NiCuSn (P3m1, no. 156) was studied in r2SCAN, where its formation energy equals 0.17 eV/atom.
Na2TaNbO6 (Pmm2, no. 25) (pressure: 12 GPa) was studied in rSCAN, where its volume equals 11.8 Å³/atom.
Within rVV10, TiMo3Se8 (P-6m2, no. 187) is found to have a bulk modulus of 48 GPa.
Within PBE, TlInAsI (Fmmm, no. 69) is found to have a lattice constant a of 7.467 Å, a lattice constant b of 11.58 Å, a lattice constant c of 12.35 Å, a density of 6.481 g/cm³ and a mean distance to the nearest neighbour of 2.983 Å.
HfVSiGe (Pmm2) (+3.6% biaxial strain in the (001) plane) was studied in PBEsol, where its density of states within about 0.2 eV of the Fermi level equals 0.496 states/eV per atom, its energy relative to the unstrained cell equals 26.97 meV/atom and its mean in-plane stress, positive in tension equals 8.132 GPa.
Within PW91, AuGaSe2 (P3m1, no. 156) is found to have a formation energy of -0.24 eV/atom.
C40 vanadium disilicide (uniaxial [11-20] strain of -1.5%) was studied in PBE, where its density of states within about 0.2 eV of the Fermi level equals 0.588 states/eV per atom, its energy relative to the unstrained cell equals 3.302 meV/atom and its uniaxial stress, positive in tension equals -5.526 GPa.
Within PBE, TaNb2CN2 (C2/m) is found to have a formation energy of -0.88 eV/atom.
CdHgS2 (R3m) was studied in rev-vdW-DF2, where its formation energy equals -0.29 eV/atom.
Within PBE+D3, Cd4S3Se (C2/m, no. 12) (-1.5% biaxial strain in (001), no Poisson relaxation) is found to have a density of states within about 0.2 eV of the Fermi level of 0.061 states/eV per atom.
NaBaIn2GaP4 (P-42m, no. 111) (uniaxial [001] strain of -3%) was studied in PBE, where its energy relative to the unstrained cell equals 2.683 meV/atom and its uniaxial stress, positive in tension equals -0.956 GPa.
Within PBE, calcite-type indium(III) borate ((0001) in-plane biaxial strain of -0.5%) is found to have an energy relative to the unstrained cell of 0.496 meV/atom and a mean in-plane stress, positive in tension of -1.479 GPa.
Ga4Se3S (P3m1, no. 156) was studied in PBE, where its mean electron effective mass equals 0.14 m_e.
Within PW91, simple cubic arsenic (remark: doubtful) is found to have a mean Fermi velocity of 15.85 10⁵ m/s.
Li2CrO2 (P-3m1, no. 164) was studied in MACE-MPA-0 (machine-learned potential), where its lowest optical phonon at the zone centre (negative if imaginary) equals -148.1 cm⁻¹.
Within PW91, TiTaSi4 (F222, no. 22) is found to have a density of states within about 0.2 eV of the Fermi level of 0.265 states/eV per atom.